{"compound": "beta-trisilicon tetranitride", "system": "Vac_Si-O_i, charge +3, spin 1/2, about C1 symmetry, nucleus: N with 1 N at 1.36 Å and 2 Si at 1.77 to 1.83 Å, 1.36 Å from the atom with the most spin", "method": "HSE06", "integrated p spin density inside the atomic PAW sphere [electrons]": 0.062}
{"compound": "baddeleyite-type hafnium(IV) oxide", "system": "H_i center, charge 0, spin 1/2, about C1 symmetry, nucleus: O with 3 Hf at 2.05 to 2.14 Å and 1 H at 2.18 Å, 2.18 Å from the atom with the most spin", "method": "HSE06", "remark": "this charge is never the stable one", "integrated p spin density inside the atomic PAW sphere [electrons]": 0.022}
{"compound": "low quartz (silicon(IV) oxide)", "system": "F_O-Ge_Si, charge 0, spin 1/2, about C1 symmetry, nucleus: O with 2 Si at 1.61 to 1.62 Å, 2.8 Å from the atom with the most spin", "method": "HSE06", "integrated p spin density inside the atomic PAW sphere [electrons]": 0.039}
{"compound": "alpha-aluminum(III) oxide", "system": "C_Al-N_O, charge +1, spin 1/2, about C1 symmetry, nucleus: O with 3 Al at 1.80 to 1.93 Å, 2.49 Å from the atom with the most spin", "method": "HSE06", "remark": "this charge is never the stable one", "integrated p spin density inside the atomic PAW sphere [electrons]": 0.192}